Simulation summary

According to PBEsol on HSE06 geometries, Ga on Al's site next to a vacancy of N in wurtzite AlN in P63mc (charge 0, spin 1/2, about C1 symmetry, nucleus: Al with 3 N at 1.87 to 1.90 Å, 3.13 Å from the atom with the most spin) (remark: the isotropic part lacks core polarization) has an a_iso(²⁷Al) of 133 MHz and a ²⁷Al dipolar hyperfine coupling b (A∥ = a_iso + 2b) of 11.1 MHz. At the HSE06 hybrid DFT level, N on O's site next to a vacancy of Al in theta-Al2O3 in C2/m (charge -1, spin 1/2, on the Al site with 4 O at a mean 1.77 Å and the O site with 3 Al at a mean 1.79 Å, about C1 symmetry, nucleus: Al with 5 O at 1.79 to 2.06 Å, part of the defect, 4.82 Å from the atom with the most spin) (remark: this charge is never the stable one; the isotropic part lacks core polarization) shows an a_iso(²⁷Al) of 0.06 MHz and a ²⁷Al dipolar hyperfine coupling b (A∥ = a_iso + 2b) of 0.15 MHz.